Simulation summary

ordered InAs0.75P0.25 (#215) was studied in LDA, where its compression modulus equals 62 GPa.
Within HSEsol, a sheet of Ge (remark: doubtful: this k-mesh is coarse for a metal) is found to have an electron work function of 4.5 eV.
ordered WS0.75Se1.25 (#156) was studied in rev-vdW-DF2, where its hole effective mass m_h* harmonically averaged over directions equals 0.862 m0.
Within GFN1-xTB (tight binding), ordered WS1.75Se0.25 (#156) (biaxial ε_∥ = +2.4%, (0001) plane) is found to have an average volume per atom of 18 Å³/atom.